First-principles data

Formula	Space group	System	Method	Result
wurtzite beryllium oxide	#186	boron at the beryllium position (BBe), relaxed off-site B configuration, -1 charge state	r2SCAN	distance from B to O (the 2 nearest O among the neighbors of B and of its starting site) 1.53 Å; stretching force constant between B and O (the 2 nearest O among the neighbors of B and of its starting site) 9.9 eV/Å²; distance from B to O (the 3rd nearest O among the neighbors of B and of its starting site) 1.57 Å; stretching force constant between B and O (the 3rd nearest O among the neighbors of B and of its starting site) 5.9 eV/Å²; distance from B to Be (the 2 nearest Be among the neighbors of B and of its starting site) 1.85 Å; stretching force constant between B and Be (the 2 nearest Be among the neighbors of B and of its starting site) 9.6 eV/Å²
monoclinic hafnium oxide	#14	boron at the hafnium position (BHf), q = -1, off-site relaxation to a geometry resembling B_i + neighboring vacancy	r2SCAN	distance from B to O (the 6th to 7th nearest O among the neighbors of B and of its starting site) 3.26 Å; stretching force constant between B and O (the 6th to 7th nearest O among the neighbors of B and of its starting site) -0.7 eV/Å²
MgO	Fm-3m	interstitial B, charge +3	r2SCAN	distance from B to O (the 4 nearest O) 1.49 Å; stretching force constant between B and O (the 4 nearest O) 8.3 eV/Å²; distance from B to Mg (the 4 nearest Mg) 2.17 Å; stretching force constant between B and Mg (the 4 nearest Mg) 8.5 eV/Å²
B4 zinc oxide	-	B on the Zn site, charge state +1	HSE06	distance from B to O (the nearest O) 1.53 Å; stretching force constant between B and O (the nearest O) 4.9 eV/Å²; distance from B to O (the 2nd to 4th nearest O) 1.54 Å; stretching force constant between B and O (the 2nd to 4th nearest O) 3.6 eV/Å²